According to r²SCAN, Mg3HgO4 (space group Imm2) has an average volume per atom of 12.5 Å³/atom. At the HSE06 level, TiNb3 (space group Fm-3m) shows a DOS within ~0.2 eV of EF of 1.424 states/eV per atom and a mean Fermi speed of 5.020 10⁵ m/s.